BaGa2Se4 (Cccm): theory against experiment

Density. Calculations give 4.97 g/cm³ with HSEsol, 4.75 g/cm³ with hybrid DFT (HSE06), 4.78 g/cm³ with DFT (r2SCAN), 4.67 g/cm³ with DFT-PBE and 4.91 g/cm³ with r²SCAN+rVV10. Experiment gives 4.78 g/cm³ (SrAl2Se4 type, directly measured density).